DFT results

| compound | symmetry | case | theory | result |
|---|---|---|---|---|
| Ag5Nb8O24 | P222 | - | r2SCAN | compression modulus 140 GPa |
| Ni6Si2B | P-62m | (11-21) surface, no spin | r2SCAN | surface energy γ 2.09 J/m² |
| Pb2Ac2O7 | P21 | - | HSE06 | calculated bandgap energy 1.67 eV |
| NaPt2Al | Cmcm | (1 7 0) face | r2SCAN+rVV10 | WF 3.80 eV |
| Ba5P3 | R-3m | - | r2SCAN+rVV10 | shear modulus 6 GPa; Young modulus 16 GPa |
| V8B8H | Pm | non-spin-polarized | r2SCAN | cell volume per atom 8.6 Å³ per atom |
| ThTeS | Pnma | - | r2SCAN | net magnetization 0.00 μ_B/atom |
| MgHf4Ti7N12 | P2/m | - | r2SCAN | cell volume per atom 10.3 Å³ per atom |
| Ag4Ru4O13 | R-3m | - | r2SCAN | compression modulus 143 GPa |
| Pt3PbSn5 | Imm2 | - | r2SCAN | crystallographic density Dx 11.03 g/cm^3; formation energy ΔEcp relative to the most competing phases 33 meV/atom; cohesive energy (E_coh) 4.42 eV per atom; density of states at the Fermi energy 0.33 per eV per atom |
| PtCu2Be9 | P-4m2 | hydrogen interstitial | r2SCAN | ΔM_tot of the cell on adding one H atom 0.00 μ_B |
| CaLaBiO2F4 | I4mm | (100) surface | r2SCAN | surface energy γ 0.72 J/m² |